{"formula": "ordered Ta0.25Nb0.75C", "sg": "P-6m2", "case": "+2.4% isotropic strain within the (0001) plane", "xc": "DFT-PBE", "V/N [A^3/atom]": 13.7}
{"formula": "WVMo2S8", "sg": "P-6m2", "xc": "DFT (LDA)", "average DOS within approximately ±0.4 eV of the Fermi level [states/eV per atom]": 0.229, "max. atomic spin moment ms [μB]": 0.028}
{"formula": "GeSc2SeTe3", "sg": "Imm2", "case": "(001)-plane biaxial strain: -3.6%, cell clamped out of plane", "xc": "DFT-PBE", "remark": "doubtful: the gap is so narrow that the bands may be crossed or inverted", "theoretical band gap [eV]": 0.06}
{"formula": "ordered Ga0.875Al0.125P", "sg": "P-4m2", "xc": "GFN1-xTB (tight binding)", "V/N [A^3/atom]": 22.4}
{"formula": "SnSi7C8", "sg": "R3m", "case": "+2% biaxial strain in the (0001) plane", "xc": "DFT-PBE", "unit-cell parameter a [Å]": 3.220, "c-axis length [Å]": 61.95, "mass density [g/cm^3]": 3.684, "average nearest-neighbor distance [Å]": 1.909, "shortest bond length from Si to its first coordination sphere [Å]": 1.854, "longest Si–X distance (X = first-shell neighbor) [Å]": 1.959}
{"formula": "Cd2SeTe", "sg": "R3m", "xc": "Stillinger-Weber (force field)", "ΔE relative to P3m1 [meV atom⁻¹]": 0.01}
{"formula": "CoPtCu", "sg": "P3m1", "case": "+1.6% isotropic strain within the (0001) plane", "xc": "DFT-PBEsol", "lattice strain Δd/d0 of the (0001) planes [%]": -1.219}
{"formula": "ordered WS0.25Se1.75", "sg": "P3m1", "case": "+0.8% isotropic strain within the (0001) plane", "xc": "GFN1-xTB (tight binding)", "directionally averaged hole effective mass (harmonic mean) [m_e]": 0.815, "strain energy [meV atom⁻¹]": 1.462, "⟨σ∥⟩ (tension positive) [GPa]": 1.579}